According to DFT (r2SCAN), a Zn atom (bonded to 4 O at 1.89 to 2.02 Å) in amorphous InGaZnO4 with a low mass density of 5.24 g cm⁻³ (no defects, quench #4) (remark: such values missed their lab check; a learned potential made the glass; the sign means little, as η is near 1) has a quadrupole coupling C_Q of ⁶⁷Zn of 20.0 MHz and a field-gradient asymmetry η of 0.96.